Simulation summary

At the DFT (LDA) level, the (11-20) surface of CsGaBiH [P3m1] (9.1 Å film) shows an ionization potential of 3.96 eV.